DFT results

| Crystal | Symmetry | Method | Result |
|---|---|---|---|
| stannite Cu2CdSnSe4 | I-42m | the study of doping limits (r2SCAN, against HSE06's band edges) | depth of the n-type pinning level below the bottom of the conduction band -0.04 eV; EF − EV at the p-type doping limit 0.16 eV; max(n-type doping limit below CBM, p-type doping limit above VBM) 0.16 eV |
| Bi7Cs3Se12(20-1) surface | Cm, No. 8 | r2SCAN meta-GGA | surface energy 0.2 J/m^2 |
| Cd3Te2Se | I-4m2, No. 119 | r2SCAN+rVV10 | density ρ 5.73 g/cm3; crystal binding energy relative to isolated atoms 2.53 eV atom⁻¹ |
| Rb2SbBr5 | I4mm, No. 107 | r2SCAN+rVV10 | shear modulus μ 7 GPa; modulus of elasticity in tension 19 GPa |
| Mg4Sb2O9 | P-3c1, No. 165 | r2SCAN meta-GGA | Eb (hydrogenic donor) 80.9 meV; hydrogenic donor radius 9.7 Å; total (electronic + ionic) dielectric constant ε0 for screening of a point charge 9.1 |
| beta-BiCsS2(100) surface | - | r2SCAN+rVV10 | ionization potential (IP) 4.2 eV |
| Ti8O13 | R-3, No. 148 | r2SCAN meta-GGA | net spin moment 0.0 μB/atom |
| Pt2ScSi(112) surface | Cmcm, No. 63 | the study of adsorption in HSE06+D4 (starting from r2SCAN's structures) | HSE06-D4 adsorption energy of CO -1.72 eV |
| HgZn2O3 | Fdd2 | r2SCAN meta-GGA | shear modulus μ 24 GPa; modulus of elasticity in tension 69 GPa |
| Ru2Be2Ga | I4/mmm | r2SCAN meta-GGA | average volume per atom 11 Å3/atom |
| Pd2RaP4 | I4/mmm, No. 139 | r2SCAN meta-GGA | density ρ 6.55 g/cm3; formation energy with respect to competing phases 29 meV/atom; crystal binding energy relative to isolated atoms 4.03 eV atom⁻¹; N(EF) 0.26 per eV per atom |
| Zn3Te2Se | Cc, No. 9 | r2SCAN, of the electrons alone, at long wavelengths | optical refractive index 2.725; birefringence δ 0.006 |